First-principles data

r2SCAN meta-GGA gives the zinc manganese selenide Zn₄MnSe₅ [P3m1] a nearest-neighbour Zn–Se distance of 2.46 angstrom and a nearest-neighbour Mn–Se distance of 2.50 angstrom.

r²SCAN+U predicts that FeV₃P₆O₂₄ [R3] has a nearest-neighbour P–O distance of 1.50 angstrom, a nearest-neighbour V–O distance of 1.81 angstrom and a nearest-neighbour Fe–O distance of 1.98 angstrom.

r2SCAN meta-GGA predicts that intermetallic Ca₂CuZn₄Ga₃ [P4̄m2] has a nearest-neighbour Zn–Ga distance of 2.47 angstrom, a nearest-neighbour Cu–Zn distance of 2.49 angstrom and a nearest-neighbour Ca–Ga distance of 3.19 angstrom.

r²SCAN+rVV10 gives C₁₀H₁₄O₂ [P2₁] a nearest-neighbour H–O distance of 0.98 angstrom, a nearest-neighbour C–H distance of 1.08 angstrom, a nearest-neighbour C–O distance of 1.36 angstrom and a C–C nearest-neighbor distance of 1.39 angstrom.